DFT results

LuPo (Fm-3m), (110) surface, 13.0 Å film / r²SCAN+SOC / density of states within about 0.2 eV of the Fermi level 0.771 states/eV per atom
tetragonal Dy2Pd2Cd (P4/mbm) / PBEsol+SOC / density of states within about 0.2 eV of the Fermi level 3.256 states/eV per atom / largest spin moment on one atom 4.530 μB / largest orbital moment on one atom, in size 3.268 μB
orthorhombic La7Bi3N2 (010) surface (Cmmm), 12.7 Å thin film / r2SCAN / density of states within about 0.2 eV of the Fermi level 0.773 states/eV per atom
HfNbCSn, (10-10) slab, thickness of about 8 Å, with substitution of the outermost Sn by Al / PBEsol / density of states within about 0.2 eV of the Fermi level 0.775 states/eV per atom
triclinic Nb4Ru5Ir (P-1) / optB86b-vdW / density of states within about 0.2 eV of the Fermi level 0.668 states/eV per atom
AgCu9 (P4/mmm), (110) surface, 3.7 Å film / LDA (remark: doubtful) / density of states within about 0.2 eV of the Fermi level 0.221 states/eV per atom
cubic Ti3Ru (110) surface (Fm-3m), 11.0 Å thin film / r2SCAN / density of states within about 0.2 eV of the Fermi level 0.838 states/eV per atom / spin polarisation near the Fermi level 11.32 % / largest spin moment on one atom 1.402 μB
Mn4Co3Ni (P4/mmm), (110) surface, 10.0 Å film / PBEsol / density of states within about 0.2 eV of the Fermi level 1.066 states/eV per atom / spin polarisation near the Fermi level 39.73 % / largest spin moment on one atom 3.471 μB
Ti4FeRh (P4/mmm), (110) surface, 6.4 Å film / vdW-DF2 / density of states within about 0.2 eV of the Fermi level 1.333 states/eV per atom
orthorhombic LaZn2GaGe (010) surface (Imm2), 8.6 Å thin film / r²SCAN+SOC (remark: doubtful) / density of states within about 0.2 eV of the Fermi level 0.475 states/eV per atom
Sc2RuIr (Fm-3m) / r2SCAN / density of states within about 0.2 eV of the Fermi level 0.441 states/eV per atom / mean Fermi velocity 7.701 10⁵ m/s
orthorhombic Zr2Ti3C5 (001) surface (Immm), 7.9 Å thin film / r2SCAN / density of states within about 0.2 eV of the Fermi level 0.294 states/eV per atom
HgTl, (110) slab, slab thickness of about 11 Å / r2SCAN (remark: doubtful) / density of states within about 0.2 eV of the Fermi level 0.465 states/eV per atom
orthorhombic PtNi2B (Cmcm) / HSE06 / density of states within about 0.2 eV of the Fermi level 0.310 states/eV per atom
La5RuSn2, (010) slab, thickness: approx. 12 Å, indexing: ordered cell, substitution: Lu for outermost La / HSE06 / density of states within about 0.2 eV of the Fermi level 0.832 states/eV per atom
Pt3Si (C2/m), (110) surface, 4.5 Å film / HISS / density of states within about 0.2 eV of the Fermi level 0.328 states/eV per atom
tetragonal V4GaGe (101) surface (P4/mmm), 11.7 Å thin film / r2SCAN (remark: doubtful) / density of states within about 0.2 eV of the Fermi level 0.705 states/eV per atom / spin polarisation near the Fermi level 13.77 % / largest spin moment on one atom 2.264 μB
triclinic Ta8Nb5 (100) surface (P-1), 10.5 Å thin film / PBEsol / density of states within about 0.2 eV of the Fermi level 1.211 states/eV per atom
La5SiTe4 (I4/m) / r2SCAN / density of states within about 0.2 eV of the Fermi level 0.556 states/eV per atom
tetragonal Rb2CoF4 (001) surface (I4/mmm), 6.8 Å thin film / BLYP / density of states within about 0.2 eV of the Fermi level 0.797 states/eV per atom / spin polarisation near the Fermi level -100 % / largest spin moment on one atom 2.636 μB
monoclinic CaMgAuIn (C2/m) / HSE12s+SOC / density of states within about 0.2 eV of the Fermi level 0.363 states/eV per atom
hexagonal Sr2PdCuAs2 (P-6m2) / r²SCAN+rVV10 / density of states within about 0.2 eV of the Fermi level 0.229 states/eV per atom
tetragonal RuPtNi2Al4 (110) surface (P4mm), 8.5 Å thin film / HSE06 / density of states within about 0.2 eV of the Fermi level 0.247 states/eV per atom
tetragonal SrCa2Zn3 (P4/mmm) / r²SCAN+rVV10 / density of states within about 0.2 eV of the Fermi level 0.677 states/eV per atom